First-principles data

formula  system  functional  remark  ¹⁷O C_Q [MHz]  ηQ
amorphous InGaZnO4  O atom (bonded to 1 In, 1 Ga and 1 Zn at 1.83 to 2.12 Å), defect-free, quenched sample 7  r2SCAN meta-GGA  such values missed their lab check; a learned potential made the glass  5.18  0.30